formula & space group & method & result \\
\hline
Y$_4$Ni$_3$Ga$_{16}$ & P4/mmm & DFT-r2SCAN & mean Bader charge (Y) 1.53 e; mean Bader charge (Ni) -0.53 e; mean Bader charge (Ga) -0.28 e \\
K$_2$TeF$_7$ & C2/c & DFT-r2SCAN & mean Bader charge (K) 0.92 e; mean Bader charge (Te) 3.20 e; mean Bader charge (F) -0.72 e \\